Simulation summary

Crystal & System & Functional & Remark & Result \\
\hline
clean (0001) surface of ruthenium & Si atom (in Cl3Si; bonded to 3 Cl, and to 2 Ru of the surface) of reacted SiCl4 (split into Cl3Si (on Ru) and Cl (on Ru)), adsorption density 0.99 nm⁻² & PBEsol ΔSCF on r2SCAN+rVV10 geometries & not checked against measurements; other products may be lower & Si 2p3/2 chemical shift from silicon bonded to 4 Cl in the free SiCl$_{4}$ molecule, vacuum-referenced by adding the adsorbate-free surface's work function -3.47 eV \\
bare Si(100) in the p(2×2) buckled-dimer reconstruction & Si atom (bonded to 3 H and N) of intact adsorbed SiH3(NiPr2), adsorption density 0.85 nm⁻² & r2SCAN ΔSCF on r2SCAN+rVV10 geometries & not checked against measurements; at best metastable, as a reacted form is lower & shift in Si 2p3/2 binding energy from that of Si bonded to 3 H and N in SiH$_{3}$(NiPr$_{2}$) vapor 0.00 eV; initial-state part of the Si 2p3/2 shift (relative to Si bonded to 3 H and N in gaseous SiH3(NiPr2)) 2.13 eV; final-state (screening) part of the Si 2p3/2 shift (relative to Si bonded to 3 H and N in gaseous SiH3(NiPr2)) -2.13 eV \\
clean (110) surface of molybdenum & Si atom (in C5H15N2Si; bonded to 2 N and C, and to 2 Mo of the surface) of reacted SiMe2(NMe2)2 (split into C5H15N2Si (on Mo) and CH3 (on Mo)), adsorption density 0.89 nm⁻² & PBEsol ΔSCF on r2SCAN+rVV10 geometries & not checked against measurements; other products may be lower & core-level Si 2p3/2 binding-energy shift (relative to Si bonded to 2 N and 2 C in gaseous SiMe2(NMe2)2, after adding the adsorbate-free surface's work function) -0.84 eV \\
non-crystalline HfO$_{2}$ carrying 6.7 OH per nm² of surface & Si atom (in C3H9Si; bonded to 3 C, and to O of the surface) of the adsorbed product of the step O-H* + SiMe3(NMe2) → O-SiMe3* + HNMe2, adsorption density 0.84 nm⁻² & HSE06 ΔSCF on r2SCAN+rVV10 geometries & not checked against measurements; one small patch, and a learned potential made the glass; the product may have lower forms & Si 2p3/2 binding energy shift with respect to Si bound to one N and 3 C in gaseous (dimethylamino)trimethylsilane -0.71 eV \\
non-crystalline InGaZnO$_{4}$ carrying 6.9 OH per nm² of surface & Si atom (bonded to 4 O, and to O of the surface) of intact adsorbed Si(OEt)4, adsorption density 0.86 nm⁻² & r2SCAN ΔSCF on r2SCAN+rVV10 geometries & not checked against measurements; one small patch, and a learned potential made the glass; the surface is metastable, as it has a lower form; partly dissociated, with a bond stretched by over 18%; a bond of the surface opens & core-level Si 2p3/2 binding-energy shift (relative to Si bonded to 4 O in gaseous Si(OEt)4) -0.64 eV; initial-state part of the Si 2p3/2 shift (relative to Si bonded to 4 O in gaseous Si(OEt)4) 0.53 eV; final-state (screening) part of the Si 2p3/2 shift (relative to Si bonded to 4 O in gaseous Si(OEt)4) -1.17 eV \\
clean NiSi(010) (Pnma setting, b the shortest axis) & Si atom (bonded to 2 H and I, and to Si of the surface) of intact adsorbed SiH2I2, adsorption density 0.89 nm⁻² & PBEsol ΔSCF on r2SCAN+rVV10 geometries & not checked against measurements; the thin slab distorts; the surface is metastable, as it has a lower form; partly dissociated, with a bond stretched by over 18%; at best metastable, as a reacted form is lower & E$_{B}$(Si 2p3/2) + Φ(adsorbate-free surface) − E$_{B}$(Si 2p3/2, Si bonded to 2 H and 2 I in SiH$_{2}$I$_{2}$ gas) -2.81 eV \\
bare Rh(111) & Si atom (in CH3Cl2Si; bonded to C and 2 Cl, and to Rh of the surface) of reacted SiMeCl3 (split into CH3Cl2Si (on Rh) and Cl (on Rh)), coverage 1.01 per nm² & RPBE ΔSCF on r2SCAN+rVV10 geometries & not checked against measurements; other products may be lower & core-level Si 2p3/2 binding-energy shift (relative to Si bonded to C and 3 Cl in gaseous SiMeCl3, after adding the adsorbate-free surface's work function) -3.10 eV \\
Ir(111)-(2×2) with 0.25 ML of O in fcc sites & Si atom (in C4H12NSi; bonded to N and 2 C, and to O of the surface) of reacted SiMe3(NMe2) (split into C4H12NSi (on Ir and O) and CH3 (on O)), adsorption density 0.98 nm⁻² & r2SCAN ΔSCF on r2SCAN+rVV10 geometries & not checked against measurements; other products may be lower & core-level Si 2p3/2 binding-energy shift (relative to Si bonded to N and 3 C in gaseous SiMe3(NMe2), after adding the adsorbate-free surface's work function) 1.52 eV; initial-state part of the Si 2p3/2 shift (relative to Si bonded to N and 3 C in gaseous SiMe3(NMe2), after adding the adsorbate-free surface's work function) 3.22 eV; final-state (screening) part of the Si 2p3/2 shift (relative to Si bonded to N and 3 C in gaseous SiMe3(NMe2), after adding the adsorbate-free surface's work function) -1.70 eV \\
distorted cubic TaN(100) without adsorbates & Si atom (in H2ISi; bonded to 2 H and I, and to Ta of the surface) of reacted SiH2I2 (split into H2ISi (on Ta) and I (on Ta)), adsorption density 0.65 nm⁻² & r2SCAN ΔSCF on r2SCAN+rVV10 geometries & not checked against measurements; the thin slab distorts; the surface is metastable, as it has a lower form; the slab is probably too thin, so it may be 0.4 eV off; other products may be lower & E$_{B}$(Si 2p3/2) + Φ(adsorbate-free surface) − E$_{B}$(Si 2p3/2, Si bonded to 2 H and 2 I in SiH$_{2}$I$_{2}$ gas) -4.61 eV; initial-state Si 2p3/2 binding-energy shift vs. Si bound to 2 H and 2 I in SiH$_{2}$I$_{2}$(g), with the adsorbate-free surface's work function added -2.25 eV; final-state (screening) part of the Si 2p3/2 shift (relative to Si bonded to 2 H and 2 I in gaseous SiH2I2, after adding the adsorbate-free surface's work function) -2.36 eV \\
clean Si-Co-Si trilayer-terminated CoSi$_{2}$(111) & Si atom (in F3Si; bonded to 3 F, and to Co of the surface) of reacted SiF4 (split into F3Si (on Co) and F (on Si)), adsorption density 0.91 nm⁻² & r2SCAN ΔSCF on r2SCAN+rVV10 geometries & not checked against measurements; other products may be lower & Si 2p3/2 chemical shift from silicon bonded to 4 F in the free SiF$_{4}$ molecule, vacuum-referenced by adding the adsorbate-free surface's work function -5.14 eV; initial-state contribution to ΔCEBE(Si 2p3/2) w.r.t. Si bonded to 4 F in an isolated SiF$_{4}$ molecule, with the work function φ of the adsorbate-free slab added -1.44 eV; screening contribution ΔE$_{scr}$ to the Si 2p3/2 XPS shift from Si with 4 F nearest neighbours in SiF$_{4}$ vapour, after adding the surface's pre-adsorption work function -3.70 eV \\
low-cristobalite SiO$_{2}$ (101) facet terminated by single silanols at 4.9/nm² & Si atom (in Cl4H2NSi2; bonded to N, Cl and Si, and to O of the surface) of the adsorbed product of the step O-Si(SiCl3)Cl2* + NH3 → O-Si(SiCl3)Cl(NH2)* + HCl (earlier: Si2Cl6 binds at O-H and loses Cl as HCl; SiCl3 = trichlorosilyl), adsorption density 0.61 nm⁻² & HSE06 ΔSCF on r2SCAN+rVV10 geometries & not checked against measurements; the product may have lower forms & Si 2p3/2 core-electron binding energy shift (ΔCEBE) relative to Si bound to 3 Cl and Si in an isolated Si$_{2}$Cl$_{6}$ molecule -1.03 eV \\
bare (110) face of NiAl & Si atom (bonded to 3 H, and to 2 Ni of the surface) of intact adsorbed SiH3, adsorption density 1.08 nm⁻² & RPBE ΔSCF on r2SCAN+rVV10 geometries & not checked against measurements & Si 2p3/2 chemical shift from silicon bonded to 4 H in the free SiH$_{4}$ molecule, vacuum-referenced by adding the adsorbate-free surface's work function -2.77 eV \\
bare GaN(10-10) & Si atom (in C2H6ClSi; bonded to 2 C and Cl, and to N of the surface) of reacted SiMe3Cl (split into C2H6ClSi (on Ga and N) and CH3 (on Ga)), coverage 1.01 per nm² & HSE06 ΔSCF on r2SCAN+rVV10 geometries & not checked against measurements; other products may be lower & Si 2p3/2 XPS chemical shift vs. Si bonded to 3 C and one Cl in gas-phase TMCS -0.18 eV \\
bare (110) face of RuAl & Si atom (in C2H7NSi; bonded to H and N, and to 2 Ru and Al of the surface) of reacted SiH3(NMe2) (split into C2H7NSi (on Al and Ru) and 2 × H (on Ru)), adsorption density 1.00 nm⁻² & r2SCAN ΔSCF on r2SCAN+rVV10 geometries & not checked against measurements; other products may be lower & core-level Si 2p3/2 binding-energy shift (relative to Si bonded to 3 H and N in gaseous SiH3(NMe2), after adding the adsorbate-free surface's work function) -2.72 eV; initial-state part of the Si 2p3/2 shift (relative to Si bonded to 3 H and N in gaseous SiH3(NMe2), after adding the adsorbate-free surface's work function) 0.74 eV; final-state (screening) part of the Si 2p3/2 shift (relative to Si bonded to 3 H and N in gaseous SiH3(NMe2), after adding the adsorbate-free surface's work function) -3.46 eV \\
bare (100) face of TiN & Si atom (in Cl2HSi; bonded to H and 2 Cl, and to Ti of the surface) of reacted SiHCl3 (split into Cl2HSi (on Ti) and Cl (on Ti)), adsorption density 0.86 nm⁻² & PBEsol ΔSCF on r2SCAN+rVV10 geometries & not checked against measurements; other products may be lower & work-function-corrected Si 2p3/2 binding-energy shift (φ of the adsorbate-free surface added) relative to Si coordinated by H and 3 Cl in the free SiHCl$_{3}$ molecule -5.34 eV \\
amorphous Al2O3 with 7.2 OH per nm² & Si atom (bonded to C and 3 Cl, and to O of the surface) of intact adsorbed Si(nPr)Cl3, coverage 0.90 per nm² & HSE06 ΔSCF on r2SCAN+rVV10 geometries & not checked against measurements; one small patch, and a learned potential made the glass; the surface is metastable, as it has a lower form; at best metastable, as a reacted form is lower; a bond of the surface opens & core-level Si 2p3/2 binding-energy shift (relative to Si bonded to C and 3 Cl in gaseous Si(nPr)Cl3) -0.89 eV \\